| crystal | space group | system | method | total magnetization of the cell [μ_B] | largest atomic spin magnetic moment [μ_B] |
|---|---|---|---|---|---|
| wolframite InTaO4 | P2/c | Nb substituting for In, 1 in 4 | HLE17 | 2.001 | 1.468 |